Formula; System; Theory; Remark; log10 of the uptake selectivity for Cu(100) over SiOCH (ratio of rates) at 250 °C; log10 of the uptake selectivity for Cu(100) over SiOCH (ratio of rates) at 350 °C
bare Cu(100) versus methylated amorphous SiO2 (a model of SiOCH), with 2.8 Si-CH3 and 1.4 OH per nm²; initial uptake of bis(ethylcyclopentadienyl)ruthenium with no inhibitor, precursor at 10 Pa; transition-state theory on rev-vdW-DF2//r2SCAN+rVV10 (no better than guessing on published processes); "this method missed its lab check on sticking probabilities; first steps on ideal surfaces, not a film's selectivity; one patch of a glass that a learned potential made; the slab may have a lower form; this approach missed its lab check on selectivity; uptake on Cu(100) may be too high; uptake on SiOCH may be too high"; 11.5; 9.0